Task: estimate the LDA (VWN) result for La3RhIn4 in Im-3m, #229 (remark: doubtful: it includes the strain energy of another functional's geometry).
Answer: excess enthalpy over a mechanical mixture of Pm-3m RhIn and Pm-3m LaIn 320.8 meV/atom